r2SCAN predicts that a Zn vacancy near the a-HfO$_{2}$/a-InGaZn$_{4}$O$_{7}$ heterojunction (2.2 Å into the amorphous InGaZn4O7 from interface 1) (remark: one site in one model; the glass itself may hold the carrier; the defect moves or rebonds away from this site; includes a wider rearrangement of the stack; the same calculation in HSE06 missed its lab check) has a transition level above valence band of amorphous InGaZn4O7 (+1/-2) of 0.51 eV.